DFT results

When ordered Cd0.5Hg0.5S0.75Se0.25 (P3m1, no. 156) is calculated with Stillinger-Weber (force field), the volume is 26 Å³ per atom.
We ran DFT (PBEsol) on PtNiCuAl2 (P3m1) and found that its volume is 14 Å³ per atom.
When a (110)-oriented half-Heusler PtTiGe surface (F-43m, no. 216) (4.2 Å thick layer) is calculated with DFT (PBEsol), the electron affinity is 4.3 eV.
When the (11-20) surface of FePd (R-3m) (4.0 Å film) is calculated with DFT (PBE), the density of states within about 0.2 eV of the Fermi level is 0.952 states/eV per atom, the spin polarisation near the Fermi level is -64.31 % and the largest spin moment on one atom is 3.116 μB.
We ran DFT (PBEsol) on a (101)-oriented defect stannite In2ZnSe4 surface (I-42m, no. 121) (5.1 Å thick layer) and found that its ionization potential is 6.2 eV.
We ran MACE-MPA-0+D3(BJ) (machine-learned potential) on a (11-20)-oriented Ga2InSbAs2 surface (P3m1, no. 156) (4.3 Å thick layer) and found that its surface energy is 0.6 J/m².
When a (11-20)-oriented In2NSb surface (R3m, no. 160) (7.8 Å thick layer) is calculated with DFT (PBEsol), the work function is 4.2 eV.
We ran HSE06+D3(BJ) on a (010)-oriented ordered Sn0.5Ge0.5N surface (Ima2, no. 46) (7.7 Å thick layer) and found that its calculated band gap is 2.1 eV.
We ran PBE+D3(BJ) on a (11-20)-oriented LaNaO2 surface (R-3m, no. 166) (7.2 Å thick layer) and found that its ionization potential is 3.7 eV.
We ran rev-vdW-DF2 on a 2D sheet of ordered W0.5Mo0.5O2Br2 (Pm, no. 6) (layer number N = 1) and found that its electron affinity is 6.0 eV.
When Sn4As3 (R-3m, no. 166) is calculated with DFT (PBEsol), the formation energy is -0.1 eV per atom.
When greenockite (CdS) is calculated with DFT (r2SCAN), the lattice constant a is 4.168 Å and the lattice constant c is 6.773 Å. Measurements on it find a = 5.83 Å.
When Na3SbS4 (I-43m, no. 217) is calculated with PBE0@PBE, the calculated band gap is 3.8 eV.
We ran LAK on neutral Vac_Al in fluorite-type Al2Pt (Fm-3m, no. 225) (supercell of 48 atoms, under platinum-rich conditions) (remark: doubtful: it includes the strain energy of another functional's geometry) and found that its formation energy is 0.7 eV.
When a neutral H interstitial in W3Ag (Pm-3m) (32-atom cell) is calculated with DFT (PBEsol), the density of states within about 0.4 eV of the Fermi level is 0.540 states/eV per atom.
We ran DFT (LDA) on the (110) surface of half-Heusler MgPtSb (F-43m) (11.2 Å film) and found that its work function is 4.6 eV.